Within MS1, KLiRbIrH6 (No. 216) is found to have a calculated smallest direct gap of 3.913 eV.

Within DD-r²SCANH, Sr2TiSnO6 (No. 87) is found to have a calculated band gap of 5.75 eV.

LaHgHfAs3 (No. 11) was studied in MACE-MPA-0 (machine-learned potential), where its volume equals 23.6 Å³/atom.

Within PET-OMat-S (machine-learned potential), ZrCu2Ni2Ga (No. 44) (+0.5% biaxial strain in the (001) plane) (remark: without LO-TO splitting) is found to have a top optical phonon of 357 cm-1.

Zr2N2Te (No. 194) (at 15 GPa) was studied in DFT-PBEsol, where its lowest optical phonon at the zone centre (negative if imaginary) equals 88.39 cm⁻¹.

Rb2H2Te (C2/c) was studied in mBEEF, where its energy of formation equals -0.74 eV/atom.

Zr2PdCu3Al2 (P3m1) was studied in r²SCAN+SOC, where its density of states within about 0.2 eV of the Fermi level equals 0.363 states/eV per atom.

Within DFT-HSE06, ScMgAl (No. 74) is found to have a lowest optical phonon at the zone centre (negative if imaginary) of 115.9 cm⁻¹.

Within DFT-r2SCAN, ZrGeO4 (No. 65) is found to have a mean electron mass of 0.41 m_e.

Within DFT (LDA), SnSbSe (Pmn21) is found to have a density of states within about 0.2 eV of the Fermi level of 0.446 states/eV per atom.

Nb3Mn2Fe (No. 123) was studied in DFT-r2SCAN, where its energy of formation equals 0.03 eV/atom.

Within DFT-HSE06, CaO2 (No. 63) (+3% biaxial strain in the (001) plane, other dimensions held) is found to have a calculated smallest direct gap of 4.867 eV, an energy relative to the unstrained cell of 10.98 meV/atom and a mean in-plane stress, positive in tension of 4.109 GPa.

BeCdSn2As4 (No. 82) was studied in DFT-r2SCAN, where its mean electron mass equals 0.05 m_e.

Sn3S5Te (No. 156) (on the lattice of Zr3S5Te) was studied in optB88-vdW, where its density of states within about 0.2 eV of the Fermi level equals 0.300 states/eV per atom.

B6P2AsSb3 (No. 156) was studied in r²SCAN+D3(BJ), where its hole mass (harmonic mean over directions) equals 0.261 m_e.

Ga4AsBi3 (No. 215) was studied in DFT-PBEsol, where its Poisson's ratio (Hill average) equals 0.289, its longitudinal speed of sound in a polycrystal equals 3.326 km/s, its transverse speed of sound in a polycrystal equals 1.813 km/s and its elastic Debye temperature equals 195.3 K.